First-principles data

| Crystal | Symmetry | System | Theory | Remark | Result |
|---|---|---|---|---|---|
| InGaAlBAs2N2 | P1 | - | PBEsol | - | mass density 5.440 g/cm3; mean nearest-neighbour distance 1.906 Å; lattice parameter a 4.502 Å; lattice parameter b 5.429 Å; c-axis lattice parameter 5.702 Å; average distance from As to the nearest atom 2.322 Å |
| stannite-type CZTS | - | +2.25% axial strain in the [100] direction | r2SCAN | - | calculated smallest direct gap 0.277 eV |
| BaLi$_2$Se$_2$ | I4/mmm, #139 | - | PBEsol | without LO-TO splitting | maximum zone-center phonon frequency (no LO-TO splitting) 390 cm^-1 |
| rhombohedral nickel carbide | - | biaxial ε$_∥$ = -1.2%, (0001) plane | MACE-MPA-0 (machine-learned potential) | - | lowest optical phonon frequency at Γ (imaginary shown as negative) 120.0 cm^-1 |
| GaInCu$_2$MgS$_5$ | Cm, #8 | - | r2SCAN | - | directionally averaged hole effective mass (harmonic mean) 0.537 m0; highest phonon frequency at q = 0 for the cell used in the calculation 393.9 cm^-1; ΔE$_{mix}$ vs. Cm MgCu$_2$In$_2$S$_5$ and Cm MgCu$_2$Ga$_2$S$_5$ 3.623 meV/atom |
| Y2Ni4Ge2SbAs | Amm2 | - | r2SCAN | - | polycrystalline longitudinal sound velocity 4.902 km/s; transverse elastic wave velocity in the polycrystal 2.423 km/s; Debye temperature derived from elastic moduli 316.4 K |
| Cu$_2$Nb | I4/mmm, #139 | - | HSEsol | without LO-TO splitting | maximum zone-center phonon frequency (no LO-TO splitting) 226 cm^-1 |
| Mo$_3$TiS$_4$Te$_4$ | P3m1, #156 | -1% axial strain in the [11-20] direction | HSE06+D3(BJ) | - | density of states N(E) averaged over approximately E$_F$ ± 0.4 eV 0.181 states/eV per atom; strain-induced change in total energy 0.593 meV/atom; stress along the uniaxial loading direction (positive for tension) -1.201 GPa |